Task: estimate the r2SCAN result for a free-standing (100) nanofilm (thickness 0.67 nm) of NbP (I4₁md) (4 atomic layers, with 2.6 O atoms/nm² adsorbed in an ordered layer on the top face, 300 K, current along [010], by projection on atomic spheres) (remark: magnetic here, unlike the bulk, perhaps spuriously; functionals differ widely on its moments).
Answer: proportion of the total ballistic conductance G_bal in the oxygen adlayer 1.0 %, G_layer/G_total (ballistic, layer 1 from the top, Nb/P) 19.3 %, G_layer/G_total (ballistic, layer 2 from the top, Nb/P) 19.9 %, G_layer/G_total (ballistic, layer 3 from the top, Nb/P) 19.9 % and G_layer/G_total (ballistic, layer 4 from the top, Nb/P) 39.9 %

Task: estimate the r2SCAN result for a free-standing (010) nanofilm (thickness 0.39 nm) of Cu₃Al (Pmmn) (with the a axis shorter than b, 3 atomic layers, both faces Al/Cu-terminated, 300 K, current along [100], by projection on atomic spheres).
Answer: G_layer/G_total (ballistic, layer 1 from the top, Al/Cu) 28.4 % and fraction of the ballistic conductance carried by layer 2 from the top (Cu) 43.3 %

Task: estimate the r2SCAN result for a free-standing [21̄1̄0] nanowire (d = 1.08 nm) of Ta₂N (P3̄m1) (21 atoms per repeat, as Ta14N7, 300 K, current along the wire, by projection on atomic spheres) (remark: magnetic here, unlike the bulk, perhaps spuriously).
Answer: ballistic conductance fraction at undercoordinated sites 32.0 %

Task: estimate the r2SCAN result for a free-standing 0.61 nm thick (110) film of Mo3Al (Pm-3n) (7 atomic layers, both faces Mo-terminated and cut 0.87 Å above the next Al layer, 300 K, current along [001], by projection on atomic spheres) (remark: magnetic here, unlike the bulk, perhaps spuriously; functionals differ widely on its moments).
Answer: fraction of the ballistic conductance carried by layer 1 from the top (Mo) 25.2 %, fraction of the ballistic conductance carried by layer 2 from the top (Al) 1.5 %, fraction of the ballistic conductance carried by layer 3 from the top (Mo) 18.1 %, fraction of the ballistic conductance carried by layer 4 from the top (Mo) 10.2 %, fraction of the ballistic conductance carried by layer 5 from the top (Mo) 18.1 % and fraction of the ballistic conductance carried by layer 6 from the top (Al) 1.5 %

Q: What does r2SCAN give for a free-standing [110] nanowire (d = 1.05 nm) of PtAl₂ (Fm3̄m) (21 atoms per repeat, as Al14Pt7, 300 K, current along the wire, by projection on atomic spheres) (remark: partly reconstructed from the ideal cut)?
A: The ballistic conductance fraction at undercoordinated sites is 87.0 %.

Q: What does r2SCAN give for a free-standing 1.21 nm diameter [110] nanowire of OsAl (Pm-3m) (36 atoms per repeat, as Al18Os18, 300 K, current along the wire, by projection on atomic spheres) (remark: magnetic here, unlike the bulk, perhaps spuriously; functionals differ widely on its moments)?
A: The ballistic conductance fraction at undercoordinated sites is 69.0 %.

Task: estimate the r2SCAN result for a free-standing (111) nanofilm (thickness 3.12 nm) of AuAl₂ (Fm3̄m) (27 atomic layers, both faces Al-terminated and cut 0.87 Å above the next Au layer, 300 K, current along [10-1], by projection on atomic spheres).
Answer: fraction of the ballistic conductance carried by layer 7 from the top (Al) 2.1 %, fraction of the ballistic conductance carried by layer 8 from the top (Au) 6.5 %, fraction of the ballistic conductance carried by layer 9 from the top (Al) 1.9 %, fraction of the ballistic conductance carried by layer 10 from the top (Al) 1.9 %, fraction of the ballistic conductance carried by layer 11 from the top (Au) 6.3 % and fraction of the ballistic conductance carried by layer 12 from the top (Al) 1.9 %